DFT results

CuAlTe2 (I-42d); r2SCAN; calculated derivative of the energy gap with respect to ln V: -5.62 eV; band gap pressure coefficient: 100.2 meV per GPa; calculated change in the minimum direct gap per unit volumetric strain: -5.66 eV